Simulation summary

* 2H-molybdenum(IV) telluride, Hf atom occupying a Mo lattice site (HfMo): DD-RSH-CAM distance from the Hf atom to its nearest neighbour, Te (charge 0) 2.82 Å, displacement of the Hf atom from the lattice site (charge 0) 0.03 Å, distance from the Hf atom to its nearest neighbour, Te (charge -1) 2.82 Å, displacement of the Hf atom from the lattice site (charge -1) 0.04 Å, distance from the Hf atom to its nearest neighbour, Te (charge -2) 2.82 Å, displacement of the Hf atom from the lattice site (charge -2) 0.01 Å